Computed values

Calculations on the (041) surface of orthorhombic PtMg2Sc (Cmcm, no. 63) with r2SCAN yield a surface energy of 1.11 J/m2.
Calculations on the (331) surface of Zr2IrZn (Fm-3m) with r2SCAN yield a surface energy of 1.43 J/m2.
Calculations on the (201) surface of monoclinic Rh2Th5 (C2/c, no. 15) with r2SCAN yield a surface energy of 1.23 J/m2.
Calculations on the (210) surface of tetragonal Sn2GaTa5 (I4/mcm, no. 140) with r2SCAN yield a surface energy of 2.10 J/m2.
Calculations on the (001) surface of orthorhombic antiperovskite Sr3SiO with r2SCAN+rVV10 yield a surface energy of 0.79 J/m2.
With r2SCAN, we obtain for the (100) surface of monoclinic Ni7Hf2 (C2/m, no. 12) (no spin) a surface energy of 2.49 J/m2.
With r2SCAN+rVV10, we obtain for the (100) surface of Sc3ZrO6 (P21/m) a surface energy of 1.80 J/m2.
With r2SCAN, we obtain for the (11-22) surface of TiO (P-62m) a surface energy of 1.82 J/m2.
With r2SCAN+rVV10, we obtain for the (20-1) surface of monoclinic Sc5Ge2 (C2/c, no. 15) a surface energy of 1.45 J/m2.
With r2SCAN, we obtain for the (100) surface of orthorhombic InNdO3 (Pnma, no. 62) a surface energy of 1.28 J/m2.
Calculations on the (111) surface of GdRh2 (Fd-3m) with r2SCAN yield a surface energy of 1.87 J/m2.
Calculations on the (30-31) surface of hexagonal Ni6HfGe4 (P-6m2, no. 187) (no spin) with r2SCAN yield a surface energy of 1.57 J/m2.
Calculations on the (001) surface of tetragonal VZrSi (P4/nmm, no. 129) with PBEsol yield a surface energy of 2.21 J/m2.
With r2SCAN, we obtain for the (210) surface of cubic InNb6Ta (Pm-3, no. 200) a surface energy of 2.36 J/m2.
Calculations on the (102) surface of orthorhombic Th2NdN3 (Fddd, no. 70) with r2SCAN yield a surface energy of 1.29 J/m2.
Calculations on the (10-10) surface of hexagonal Al3PtNb2 (P63/mmc, no. 194) with r2SCAN+rVV10 yield a surface energy of 2.34 J/m2.
With r2SCAN+rVV10, we obtain for the (001) surface of Fe5Ni (Cmmm) a surface energy of 2.76 J/m2.
Calculations on the (01-12) surface of rhombohedral PdGe64 (R-3m, no. 166) with r2SCAN yield a surface energy of 1.10 J/m2.
With r2SCAN, we obtain for the (231) surface of orthorhombic OsTiSi (Ima2, no. 46) a surface energy of 2.27 J/m2.
With r2SCAN, we obtain for the (101) surface of triclinic BiK3O4 (P-1, no. 2) a surface energy of 0.42 J/m2.
Calculations on the (211) surface of LiBS2 (I-42d) with r2SCAN yield a surface energy of 0.44 J/m2.
With r2SCAN, we obtain for the (111) surface of monoclinic Pt2Ni5 (C2/m, no. 12) a surface energy of 2.09 J/m2.
With r2SCAN+U, we obtain for the (11-20) surface of trigonal NiKIO6 (P312, no. 149) (no spin) a surface energy of 0.86 J/m2.
Calculations on the (110) surface of tetragonal Au8Rh (I4/mmm, no. 139) with r2SCAN+rVV10 yield a surface energy of 1.43 J/m2.
With r2SCAN, we obtain for the (011) surface of KTaWO6 (Ima2) (remark: may be polar) a surface energy of 0.91 J/m2.
With r2SCAN, we obtain for the (100) surface of monoclinic Sn3Li4Se8 (C2/m, no. 12) a surface energy of 0.32 J/m2.
Calculations on the (100) surface of tetragonal Mg2Na3F7 (I4/mmm, no. 139) with r2SCAN+rVV10 yield a surface energy of 0.59 J/m2.
With r2SCAN+rVV10, we obtain for the (010) surface of monoclinic PdN6O14 (P21/c, no. 14) a surface energy of 0.18 J/m2.
With r2SCAN+rVV10, we obtain for the (11-20) surface of hexagonal Ta3Se4 (P63/m, no. 176) a surface energy of 0.91 J/m2.
Calculations on the (221) surface of cubic Rh2MgGe (Fm-3m, no. 225) with r2SCAN+rVV10 yield a surface energy of 1.80 J/m2.
With r2SCAN, we obtain for the (11-1) surface of monoclinic Cd2Si2AsP3 (C2, no. 5) a surface energy of 0.76 J/m2.
With PBEsol, we obtain for the (311) surface of cubic Zn3Hf3N (Fd-3m, no. 227) a surface energy of 2.13 J/m2.